Calculated properties

monoclinic MoTi4B2 (P2/m, No. 10) by r2SCAN => theoretical band gap E_g 0.00 eV
cubic TaAlPbBaO6 (F-43m, No. 216) by r2SCAN => density 8.70 g cm⁻³, decomposition energy ΔE_d (compound minus competing phases) 39 meV atom⁻¹, cohesive energy (E_coh) 6.21 eV per atom
orthorhombic TiPN3 (Pmc21, No. 26) by r2SCAN => magnetization M 0.00 μ_B/atom
tetragonal Sn3Zn3Pt2Ni (I-4m2, No. 119) by r2SCAN => magnetization M 0.00 μ_B/atom